Calculations on a single Hf adatom on monolayer WSe2 with r²SCAN+rVV10 yield a distance to the nearest Se atom (at the easiest hop's saddle) of 2.81 Å, a height above the clean surface's outermost atom (at the easiest hop's saddle) of 2.17 Å, a Bader charge (at the easiest hop's saddle) of 0.60 e and a magnitude of its Hirshfeld spin moment (at the easiest hop's saddle) of 1.49 μB.